DFT results

crystal, symmetry, case, theory, remark, result
Pt-Ag compound Pt5Ag7, Pm, "neutral point defect V(Ag) (site 6 of 7), 36-atom simulation cell", HSE06 hybrid DFT, -, density of states within about 0.4 eV of the Fermi energy 0.343 states/eV per atom
Fe-Ni-Pt compound Fe2NiPt, P4/mmm, -, WC, -, net magnetization 1.59 Bohr magnetons per atom
Al3NiAuPtZr2Hf, Imm2, -, r²SCAN+rVV10, -, V/N 17.1 Å3/atom
U-Ni-Zn compound UNi4Zn, F-43m, "point defect In(Zn), 1-in-4 replacement", HISS, -, density of states within about 0.4 eV of the Fermi energy 0.621 states/eV per atom
Nb-Rh compound Nb4Rh, R-3m, -, DFT (PBEsol), -, bulk modulus K 207 GPa
Fe-Al compound FeAl6, Cmcm, "point defect Sn(Al) (site 1 of 3), 1-in-24 replacement", r2SCAN meta-GGA, -, substitution energy E_sub 1.28 eV
Hf-Ru-Rh compound Hf2RuRh, Fm-3m, "(1 1 0) facet, slab thickness = 9.1 Å", DFT-LDA, -, density of states within about 0.2 eV of the Fermi energy 0.572 states/eV per atom
GaAlCuLiSe4, I-4, -, DFT (PBEsol), doubtful, hole eff. mass (directional harmonic avg.) 0.444 m0